Q: What does r2SCAN give for Li2ZnSe2 (P2/m)?
A: The theoretical smallest direct band-gap energy E<sub>g</sub>,dir is 2.42 eV.

Task: estimate the r2SCAN+rVV10 result for InRbTe<sub>2</sub> (I4/mcm, tetragonal).
Answer: volume per atom 36 Å^3/atom